At the r²SCAN shifted to the HSE06 gap level, ZnNaKH4 (space group P21/m) shows a refractive index at 589 nm (at 4° from c) of 1.76, a refractive index at 589 nm (nearly perpendicular to the bc plane) of 1.77 and a refractive index at 589 nm (along b) of 1.77.
According to r²SCAN, Zn8PtCa3 (space group R-3m) has an interband ε2 (3 eV) of 6.0 and an interband ε2 (5 eV) of 5.7.
At the r²SCAN level, GaAg2La3 (space group P-3m1) shows a volume of 27.6 Å³ per atom.
According to r²SCAN+rVV10, C11H11NO4 (space group P-1) has a distance to the next valence band of 0.30 eV.
According to r²SCAN, Mg2ZnSnF8 (space group Cmmm) has a gap slope with pressure of -12.1 meV/GPa, a calculated gap slope with log volume of 1.11 eV, a calculated least direct gap slope with log volume of 1.68 eV and a hydrostatic bulk modulus of 91.4 GPa.
At the r²SCAN+rVV10 level, HgAgKBr6 (space group P1) shows an energy above hull of 57 meV/atom, a cohesive energy of 2.21 eV/atom, a density of 4.92 g/cm³ and a formation energy with spin-orbit coupling of -0.684 eV/atom.
At the HSE06 level, β-antimony(III) bromide shows a calculated least direct gap of 3.91 eV, a calculated band gap with spin-orbit coupling of 3.67 eV and a calculated least direct gap with spin-orbit coupling of 3.78 eV.
According to r²SCAN, InAuGd (space group P-62m) has an elastic constant (C11) of 143 GPa, an elastic constant (C12) of 47.8 GPa, an elastic constant (C13) of 84.0 GPa, an elastic constant (C33) of 100 GPa and an elastic constant (C44) of 57.1 GPa.
According to r²SCAN+rVV10, Bi5SnIn7 (space group Cm) has a band centre from the Fermi level (filled shells, Sn 5p) of -2.59 eV, an electrons per atom (filled shells, Bi 6s) of 1.8, a band centre from the Fermi level (filled shells, Bi 6s) of -10.80 eV, an electrons per atom (filled shells, Bi 6p) of 3.1 and a band centre from the Fermi level (filled shells, Bi 6p) of -2.71 eV.
According to r²SCAN, Au2Na2P2S6 (space group C2) has a volume of 22.7 Å³ per atom.
According to r²SCAN+rVV10, Cs2AsH (space group Cmcm) has a quadrupole coupling size (As) of 212 MHz, a highest NQR line (As) of 106 MHz, a field gradient Vzz (H) of 1.42 ×10²¹ V/m², a field gradient's asymmetry (H) of 0.00, a quadrupole coupling size (H) of 0.098 MHz and a highest NQR line (H) of 0.073 MHz.
According to r²SCAN+rVV10, NbTlLiCl6 (space group P-31c) has a Curie temperature of 9.9 K, a mean field temperature of 14 K, a Curie Weiss temperature of 14 K, a magnon bandwidth of 11 meV, a spin wave stiffness of 43 meV Å² and an exchange stiffness of 0.07 pJ/m.
According to r²SCAN+U, strontium molybdenum trioxide (space group P-1) has an electron mass (at 45° from c) of 0.58 m_e, an electron mass (at 2° from the normal to the ac plane) of 5.1 m_e and an electron mass (at 44° from a) of 21 m_e.
At the r²SCAN level, Y4CPSe2 (space group P2/m) shows an elastic constant (C44) of 74.4 GPa, an elastic constant (C55) of 69.3 GPa, an elastic constant (C66) of 67.7 GPa, an elastic constant (C15) of -14.8 GPa, an elastic constant (C25) of 18.5 GPa and an elastic constant (C35) of -0.4 GPa.
At the r²SCAN+rVV10 level, C18H12N2O2Pt (space group P21/c) shows a nearest neighbours (H–C) of 1.08 Å, a nearest neighbours (C–O) of 1.32 Å, a nearest neighbours (N–C) of 1.33 Å, a nearest neighbours (C–C) of 1.37 Å and a nearest neighbours (N–Pt) of 1.99 Å.
At the r²SCAN level, CaRhPdIn (space group F-43m) shows an interband ε2 (0.5 eV) of 88, an interband ε2 (0.75 eV) of 33, an interband ε2 (1 eV) of 24, an interband ε2 (1.25 eV) of 18, an interband ε2 (1.5 eV) of 14 and an interband ε2 (2 eV) of 14.